## Np$_{2}$TlCl$_{7}$ (space group C2/m)
r²SCAN+U results
volume: 33.3 Å³ per atom

## Rb2Ca2USe6 (space group C2/m)
r²SCAN+rVV10 results
mean Bader charge (Rb): 0.81 e
mean Bader charge (Ca): 1.49 e
mean Bader charge (U): 2.02 e
mean Bader charge (Se): -1.10 e

## B2 ZnNd
r²SCAN results
plasma frequency: 4.32 eV
rms Fermi velocity: 4.04 ×10⁵ m/s
resistivity times mean free path: 12.9 ×10⁻¹⁶ Ω m²

## UTh$_{2}$La$_{3}$N$_{6}$ (space group C2/m)
r²SCAN results
electrons per atom (filled shells, La 5d): 1.7
band centre from the Fermi level (filled shells, La 5d): -2.21 eV
electrons per atom (filled shells, La 4f): 0.2
band centre from the Fermi level (filled shells, La 4f): -2.39 eV
electrons per atom (filled shells, Th 6d): 1.8
band centre from the Fermi level (filled shells, Th 6d): -3.16 eV

## CoHfSc (space group C2/m)
r²SCAN results
states at the Fermi level per eV per atom of its element (Sc 3d): 0.68
states at the Fermi level per eV per atom of its element (Hf 5d): 0.72
states at the Fermi level per eV per atom of its element (Co 3d): 0.35

## CuNa$_{3}$Cl$_{6}$ (space group R$\bar{3}$m)
r²SCAN+rVV10 results
energy above hull: 82 meV/atom
cohesive energy: 3.01 eV/atom
density: 2.32 g/cm³

## CaY2Se3 (space group P-3m1)
r²SCAN results
bulk modulus: 70 GPa

## TaNi2TeSe2 (space group P21/m)
r²SCAN+rVV10 results
elastic constant (C11): 31.2 GPa
elastic constant (C12): 23.9 GPa
elastic constant (C13): 25.1 GPa
elastic constant (C22): 116 GPa
elastic constant (C23): 36.2 GPa
elastic constant (C33): 99.1 GPa

## C$_{5}$H$_{11}$NO (space group Fdd2)
r²SCAN+rVV10 results
quadrupole coupling size (N): 4.35 MHz
highest NQR line (N): 3.60 MHz

## Tl$_{2}$PdEu (space group Cmcm)
r²SCAN results
field gradient Vzz (Eu): 8.76 ×10²¹ V/m²
field gradient's asymmetry (Eu): 0.57
quadrupole coupling size (Eu): 191 MHz
highest NQR line (Eu): 54.3 MHz
field gradient Vzz (Pd): 5.46 ×10²¹ V/m²
field gradient's asymmetry (Pd): 0.05

## VNiCs$_{2}$S$_{4}$ (space group C2/c)
r²SCAN+rVV10 results
quadrupole coupling size (Ni): 61.7 MHz
highest NQR line (Ni): 31.2 MHz
field gradient Vzz (V): 3.46 ×10²¹ V/m²
field gradient's asymmetry (V): 0.74
quadrupole coupling size (V): 4.35 MHz
highest NQR line (V): 0.877 MHz

## Ca$_{2}$B$_{5}$ (space group C2/c)
r²SCAN results
unscreened plasma energy of free electrons: 2.04 eV
least unscreened plasma energy over polarisations: 1.62 eV
lowest plasmon: 1.31 eV
width of clear window above plasmon: 0.00 eV
sunlight absorbed by an opaque piece: 60 %
daylight through a 10 nm film: 41 %

## PtBi$_{2}$CaO$_{6}$ (space group R3)
r²SCAN results
computed least direct gap: 1.90 eV
computed band gap with spin-orbit coupling: 1.61 eV

## SnIn$_{2}$CaBr$_{6}$ (space group R3)
r²SCAN+rVV10 shifted to the HSE06 gap results
onset of direct absorption at 1 per μm: 3.65 eV
computed onset above band gap: 0.18 eV
onset of direct absorption at 10 per μm: 3.95 eV
direct absorption at 589 nm: 0.00 per μm
efficiency of an ideal solar cell 0.5 μm thick by direct absorption: 0.9 %

## K4Tm3ScSe8 (space group R-3m)
HSE06 results
remark: 4f levels left out
computed band gap: 2.59 eV

## Ir$_{2}$RhW$_{2}$B$_{5}$ (space group Imm2)
r²SCAN results
field gradient Vzz (W): 11.4 ×10²¹ V/m²
field gradient's asymmetry (W): 0.50
field gradient Vzz (Rh): -6.10 ×10²¹ V/m²
field gradient's asymmetry (Rh): 0.80

## Rb4I3Br (space group Cmmm)
HSE06 results
computed least direct gap: 4.87 eV
computed band gap with spin-orbit coupling: 4.56 eV
computed least direct gap with spin-orbit coupling: 4.56 eV

## In$_{2}$CuLa (space group I4/mmm)
r²SCAN results
width of hyperbolic range: 0.00 eV
mean interband ε2 from 800 to 2500 nm: 48

## MnO$_{2}$F$_{4}$ (space group P$\bar{1}$)
r²SCAN+rVV10 results
elastic constant (C44): 9.2 GPa
elastic constant (C55): 6.5 GPa
elastic constant (C66): 12.8 GPa
elastic constant (C14): 7.8 GPa
elastic constant (C15): 3.6 GPa
elastic constant (C16): 1.0 GPa

## ScBaHS$_{2}$ (space group P4/mmm)
r²SCAN results
band centre from the valence band top (filled shells, S 3p): -1.88 eV

## P$_{2}$Te$_{4}$O$_{13}$ (space group P2$_{1}$/c)
HSE06 results
computed least direct gap: 4.51 eV
computed band gap with spin-orbit coupling: 4.43 eV
computed least direct gap with spin-orbit coupling: 4.43 eV

## RaSi$_{6}$N$_{8}$ (space group Imm2)
r²SCAN results
distance to the next valence band: 0.41 eV

## PbGeI$_{4}$ (space group C2/m)
r²SCAN shifted to the HSE06 gap+SOC results
computed onset above band gap: 0.06 eV
onset of direct absorption at 10 per μm: 2.82 eV
direct absorption at 589 nm: 0.00 per μm
efficiency of an ideal solar cell 0.5 μm thick by direct absorption: 15.4 %

## YSr$_{2}$TlCl$_{8}$ (space group P2/m)
r²SCAN+SOC results
valence spin splitting: 0.00 meV
valence spin splitting coefficient α: 0.00 eV Å
conduction spin splitting: 0.00 meV
conduction spin splitting coefficient α: 0.00 eV Å

## TiPdIn2 (space group P4/mmm)
r²SCAN results
volume: 18.3 Å³ per atom

## ZnSrAs$_{2}$O$_{7}$ (space group P2$_{1}$/c)
r²SCAN results
electron density of states mass: 0.44 m_e
effective density of conduction states at 300 K: 7.4e+18 per cm³
distance to the next conduction band: 0.81 eV
hole mass: 14 m_e
hole density of states mass: 10 m_e
effective density of valence states at 300 K: 8.1e+20 per cm³

## Na$_{2}$Rb$_{3}$CsI$_{6}$ (space group C2/m)
r²SCAN+rVV10 results
mean Bader basin volume (Cs): 38.9 Å³
mean Bader basin volume (Rb): 30.7 Å³
mean Bader basin volume (Na): 11.5 Å³
mean Bader basin volume (I): 62.4 Å³

## CdClF (space group R$\bar{3}$m)
r²SCAN+rVV10 shifted to the HSE06 gap results
onset of direct absorption at 1 per μm: 4.63 eV
computed onset above band gap: 0.06 eV
onset of direct absorption at 10 per μm: 5.99 eV
direct absorption at 589 nm: 0.00 per μm
efficiency of an ideal solar cell 0.5 μm thick by direct absorption: 0.0 %

## Mn$_{17}$Sc$_{2}$ (space group P1)
r²SCAN results
energy of formation: 0.01 eV per atom

## CuIr$_{4}$Y$_{2}$P$_{3}$ (space group P$\bar{4}$m2)
r²SCAN results
unscreened plasma energy of free electrons: 3.30 eV
least unscreened plasma energy over polarisations: 2.29 eV
lowest plasmon: 19.67 eV
sunlight absorbed by an opaque piece: 50 %
daylight through a 10 nm film: 24 %
width of hyperbolic range: 0.00 eV

## Ga$_{5}$ZnSc$_{2}$ (space group Pbam)
r²SCAN results
interband ε2 (0.5 eV): 27
interband ε2 (0.75 eV): 15
interband ε2 (1 eV): 15
interband ε2 (1.25 eV): 22
interband ε2 (1.5 eV): 40
interband ε2 (2 eV): 44

## NdPrLa$_{2}$O$_{4}$Se$_{3}$ (space group Amm2)
HSE06 results
remark: 4f levels left out
computed band gap: 2.28 eV